Computed values

alpha-germanium(II) selenide (No. 62), Ti substituting for Ge; DFT-HSE06; nearest-neighbor Ti-Se distance (charge state +1): 2.54 Å; Ti dopant offset from the lattice site at q = +1: 0.50 Å; nearest-neighbor Ti-Se distance (charge state 0): 2.62 Å; Ti dopant offset from the lattice site at q = 0: 0.63 Å; nearest-neighbor Ti-Se distance (charge state -2): 2.58 Å; Ti dopant offset from the lattice site at q = -2: 0.80 Å